Calculated properties

Ba2AuS [Pmmn] / r2SCAN+rVV10 / average volume per atom 34.3 Å^3/atom